First-principles data

With HSE06 on r2SCAN geometries, we obtain for an O atom (bonded to 1 In, 1 Ga and 2 Zn; 3.31 Å from the defect) at interstitial H (charge -1; as a hydroxyl; nearest metals Ga at 2.6 Å, Ga at 2.7 Å, Zn at 2.8 Å, In at 2.9 Å and In at 3.0 Å) in underdense amorphous InGaZnO₄ of density 5.53 g/cm³ (remark: such values missed their lab check; a learned potential made the glass; metals trap two of the electrons, and in HSE06 such forms are almost never as stable as charge +1; includes a lasting rearrangement of the glass) a quadrupole coupling C_Q of ¹⁷O of -3.42 MHz.